Calculated properties

We ran HSE06 on CeAg3As2 (P-3m1) (on the lattice of CeAg3Sb2) (remark: doubtful) and found that its theoretical electronic band gap is 0.31 eV.
When Pd₂InSn (#123) is calculated with HSE06, the theoretical electronic band gap is 0.00 eV.